Compound, Case, Theory, Remark, BE(Ru 3d5/2) relative to the Fermi edge with single-line experimental calibration [eV], Ru 3d5/2 core-level shift with respect to the substrate line [eV]
clean (0001) surface of ruthenium, "surface Ru atom (bonded to 9 Ru, and to O and C of the adsorbate; level with the adsorbate-free surface's top heavy atom; one of 2 alike) beside the adsorbed product of the step W(CO)6 → W(CO)5* + CO*, adsorbate coverage of 0.99 per nm²", RPBE ΔSCF on r²SCAN+rVV10 geometries, "its lab check passed, but had no case like this; the product may have lower forms", 279.86, -0.13